Calculated properties

LaRh$_3$Sb$_2$ in C2/m by r2SCAN, harmonic -> single-axis r.m.s. atomic displacement √⟨u²⟩ of Sb at T = 298 K (r2SCAN meta-GGA) 0.0732 Å
BaCuSb in P6$_3$/mmc by r2SCAN, harmonic -> single-axis r.m.s. atomic displacement √⟨u²⟩ of Sb at T = 298 K (r2SCAN meta-GGA) 0.0931 Å